Calculated properties

Within MVS, BaZnSi (P6_3/mmc) (+2.4% biaxial strain parallel to (10-10), zero out-of-plane strain) is found to have a density of states within about 0.2 eV of the Fermi level of 0.204 states/eV per atom.